r2SCAN+rVV10 predicts that BaInAs in P3m1 has an electron density of states mass of 1.2 m_e, an effective density of conduction states at 300 K of 3.4e+19 per cm³, a distance to the next conduction band of 0.52 eV, a hole mass of 0.35 m_e, a hole density of states mass of 1.3 m_e and an effective density of valence states at 300 K of 3.6e+19 per cm³.
r2SCAN+rVV10 predicts that Bi3Ag2Sr3 in Cmcm, orthorhombic has a resistivity times mean free path along worst axis of 68.8 ×10⁻¹⁶ Ω m².